{"compound": "tetragonal urea (CH₄N₂O)", "system": "at 2 GPa", "method": "HISS", "mean electron mass [electron masses]": 0.80}
{"compound": "PtSn₂HfSe₈", "space_group": "P2/m", "method": "r2SCAN+D3(BJ)", "volume [Å³ per atom]": 25.3}
{"compound": "ZnTa₂C", "space_group": "R-3m", "method": "DFT-PBEsol", "bulk modulus [GPa]": 196}
{"compound": "ZnPbSSe", "space_group": "P6₃mc", "method": "DFT-HSE06", "theoretical band gap [eV]": 1.87}
{"compound": "NiCo₃", "space_group": "I4/mmm", "method": "TM", "remark": "doubtful: it includes the strain energy of another functional's geometry", "energy of formation [eV per atom]": -0.01}
{"compound": "CrAsSiO", "space_group": "Pmmn", "system": "spins parallel", "method": "DFT-r2SCAN", "net moment [μB per atom]": 0.99}
{"compound": "W5Se6Te4", "space_group": "P-3m1", "method": "DFT (LDA)", "density of states within about 0.4 eV of the Fermi level [states/eV per atom]": 0.427}
{"compound": "carbon tetrabromide (CBr₄)", "space_group": "I-42m", "system": "at 2 GPa", "method": "HSE06+D3", "lattice constant a [Å]": 5.442, "lattice constant c [Å]": 9.005, "density [g/cm³]": 4.130, "mean distance to the nearest neighbour [Å]": 1.924, "shortest distance from Br to its first shell of neighbours [Å]": 1.924, "longest distance from Br to its first shell of neighbours [Å]": 1.924, "measured": "CBr4 (C2/c) at ambient pressure: density = 3.42 g/cm³"}
{"compound": "CdSr₂H₆", "space_group": "I4/mmm", "method": "DFT-PBEsol", "volume [Å³ per atom]": 12.3}
{"compound": "VPtSe3Te", "space_group": "Cm", "system": "+3% biaxial strain in the (100) plane", "method": "HSE06+D3(BJ)", "largest spin moment on one atom [μB]": 1.428}
{"compound": "Ruddlesden–Popper Nb₂SrLi₂O₇", "space_group": "I4/mmm", "method": "GW (G₀W₀@PBE)", "theoretical band gap [eV]": 3.02}
{"compound": "SnSrS₃", "space_group": "Pm-3m", "method": "DFT-PBEsol", "Poisson's ratio (Hill average)": 0.301, "longitudinal speed of sound in a polycrystal [km/s]": 4.949, "transverse speed of sound in a polycrystal [km/s]": 2.639, "elastic Debye temperature [K]": 301.6}
{"compound": "potassium hexaiodotellurate (K₂TeI₆)", "space_group": "R-3", "method": "DFT (LDA)", "remark": "doubtful", "hole mass (harmonic mean over directions) [m_e]": 1.184}
{"compound": "BeCN₂", "space_group": "I-42d", "system": "+1.5% biaxial strain in the (001) plane", "method": "DFT-r2SCAN", "mean electron mass [electron masses]": 0.90}
{"compound": "ZrCrAs", "space_group": "Pnma", "method": "MACE-MPA-0 (machine-learned potential)", "shear modulus (Hill average) [GPa]": 70.94, "Young's modulus (Hill average) [GPa]": 181.3, "Poisson's ratio (Hill average)": 0.278, "longitudinal speed of sound in a polycrystal [km/s]": 5.561, "transverse speed of sound in a polycrystal [km/s]": 3.083, "elastic Debye temperature [K]": 404.3}
{"compound": "Li2MgNi3H9", "space_group": "P-3m1", "system": "+1.5% biaxial strain in the (0001) plane", "method": "DFT-HSE06", "theoretical band gap [eV]": 0.00}